Simulation summary

With r²SCAN, we obtain for ordered ZnS₀.₂₅Se₀.₇₅ [#8] (Cm order with 46% unlike pairs) a formation energy of -0.87 eV per atom. With PBE, we obtain for barium hafnium oxide (BaHfO₂) [#160] a formation energy of -2.29 eV per atom. With PBE, we obtain for the Mn-Pt-Ni compound MnPt₆Ni₅ [#123] a formation energy of -0.13 eV per atom. Calculations on zinc-blende Si₀.₅Ge₀.₅ with MS2 (remark: doubtful: it includes the strain energy of another functional's geometry) yield a formation energy of 0.05 eV per atom. With PBE+U, we obtain for Eu2PtCu2Si5 [Ibam] a formation energy of -0.48 eV per atom. Calculations on ZrAl2Sn [Pmm2] with LDA (remark: doubtful: it includes the strain energy of another functional's geometry) yield a formation energy of -0.22 eV per atom. With PBE, we obtain for Hf10V3Ge [P63/mmc] a formation energy of -0.05 eV per atom. Calculations on Sr₂SbNbO₆ [#123] with PBE yield a formation energy of -2.33 eV per atom. Calculations on the Co-Cu compound Co₃Cu [#139] with PET-OMat-S (machine-learned potential) yield a formation energy of 0.11 eV per atom. Calculations on HfLu₄O₄Se₄ [#12] with PBEsol (remark: doubtful: it includes the strain energy of another functional's geometry) yield a formation energy of -2.80 eV per atom. Calculations on silver manganese oxide (Ag₆MnO₄) [#186] with PBE (remark: doubtful: it includes the strain energy of another functional's geometry) yield a formation energy of -0.30 eV per atom. Calculations on gallium scandium oxide (GaScO₃) [#160] with RPBE yield a formation energy of -2.37 eV per atom. Calculations on indium aluminum oxide (InAlO₃) [#221] with LDA yield a formation energy of -2.15 eV per atom. Calculations on sodium gallium telluride (NaGaTe₂) [#140] with PBEsol yield a formation energy of -0.56 eV per atom. Calculations on Pd₇Ge₂Si₂ [#156] with SevenNet-l3i5 (machine-learned potential) yield a formation energy of -0.45 eV per atom. With r²SCAN, we obtain for BiHfBaNaO₆ [#216] a formation energy of -2.42 eV per atom. With PET-MAD-S 1.6 (machine-learned potential), we obtain for ordered PtSe₀.₅Te₁.₅ [#6] a formation energy of -0.45 eV per atom. Calculations on zirconium niobium nitride (ZrNb₇N₈) [#10] with WC yield a formation energy of -1.48 eV per atom. Calculations on lithium chromium iron oxide (Li₅CrFe₄O₁₀) [#166] with PBE+U yield a formation energy of -2.05 eV per atom. With PBEsol, we obtain for lutetium vanadium oxide (LuVO₃) [#221] a formation energy of -2.65 eV per atom. With PBE, we obtain for bismuth ruthenium oxide (BiRuO₃) [#161] (remark: doubtful: it includes the strain energy of another functional's geometry) a formation energy of -0.77 eV per atom. Calculations on hafnium molybdenum carbide (Hf₅MoC₄) [#164] with r²SCAN (remark: doubtful: it includes the strain energy of another functional's geometry) yield a formation energy of -0.66 eV per atom. With PBEsol, we obtain for tin antimonide (Sn₃Sb₅) [#99] (remark: doubtful: it includes the strain energy of another functional's geometry) a formation energy of 0.00 eV per atom. With PBEsol, we obtain for magnesium zinc oxide (Mg₅ZnO₆) [#164] a formation energy of -2.58 eV per atom.